DFT results

* Ag2Al [P2/m], Hg substituting for Ag (next to 10 Ag and 2 Al), 1 in 16: DFT-PBEsol substitutional energy 0.3 eV
* As2Ge2Te5 [P-3m1], substitutional Cl impurity at the Ge site, 1 in 8: DFT-HSE06 (remark: doubtful: it includes the strain energy of another functional's geometry) substitutional energy 0.6 eV
* Bi4O12Si3 [I-43d], substitutional Cd impurity at the Bi site, 1 in 8: r²SCAN+D3(BJ) substitutional energy 2.4 eV
* GeN2OSi [Pc], substitutional S impurity at the N site (site 1 of 4), 1 in 16: r²SCAN+D3(BJ)-ATM (remark: doubtful: it includes the strain energy of another functional's geometry) substitutional energy 4.0 eV